{"formula": "CuScHfGe2Se6", "sg": "Pmn21", "xc": "r2SCAN+D4", "V/N [Å³/atom]": 24}
{"formula": "Sc2Tc", "sg": "I4/mmm", "xc": "r²SCAN", "total magnetic moment per atom [Bohr magnetons per atom]": 0.0}
{"formula": "W2AlGeSi2 (001)", "sg": "P4mm", "case": "slab: large", "xc": "RPBE", "RPBE ΔE_ads(*C) [eV]": 1.50, "RPBE ΔE_ads(*O) [eV]": -0.96, "difference in energy of adsorption (C minus O) at the GGA-RPBE level [eV]": 2.46}
{"formula": "NiCoCrNbO6 (0001)", "sg": "R-3", "case": "slab: large", "xc": "the study of adsorption in HSE06 (starting from r2SCAN+rVV10's structures)", "HSE06 adsorption energy of CO [eV]": -0.81}
{"formula": "L10 NbIr", "xc": "GGA-PBEsol", "bulk elastic modulus [GPa]": 283, "experiment": "bulk modulus = 301 GPa (CuAu type)"}
{"formula": "intermetallic Y2ThNi2 (10-1)", "sg": "C2/m", "case": "spin polarization neglected", "xc": "r²SCAN", "surface energy σ [J/m^2]": 1.0}
{"formula": "CdP2O6N2H6 (201)", "sg": "P21", "xc": "r2SCAN+D4", "surface energy σ [J/m^2]": 0.6}
{"formula": "Ca3Ru4Si4", "sg": "I4/mmm", "xc": "r²SCAN", "V/N [Å³/atom]": 19}
{"formula": "Hf3Ti3C2N3", "sg": "P1", "xc": "r²SCAN", "bulk elastic modulus [GPa]": 221}
{"formula": "ZnAlSbTe", "sg": "I212121", "xc": "r2SCAN+rVV10", "total magnetic moment per atom [Bohr magnetons per atom]": 0.0}
{"formula": "kesterite CZTSe", "xc": "HSE", "calculated energy gap [eV]": 0.9, "experiment": "band gap = 1.0 eV (direct)"}
{"formula": "barium yttrium oxide Ba2Y2O5", "sg": "Pbam", "case": "(120) surface plane", "xc": "r²SCAN", "surface energy σ [J/m^2]": 1.1}
{"formula": "BaTi6Ta3C6O6", "sg": "C2/m", "xc": "r²SCAN", "enthalpy of formation [eV per atom]": -2.0}
{"formula": "barium magnesium silicide Ba3Mg4Si4", "sg": "Immm", "case": "(011) surface plane", "xc": "r²SCAN", "E_vac − E_VBM [eV]": 2.1}
{"formula": "sodium zinc indium fluoride Na3Zn4InF12", "sg": "Im-3", "xc": "r2SCAN+rVV10", "V/N [Å³/atom]": 12}
{"formula": "ZrIn", "sg": "Cmcm", "xc": "GGA-PBEsol", "calculated energy gap [eV]": 0.0}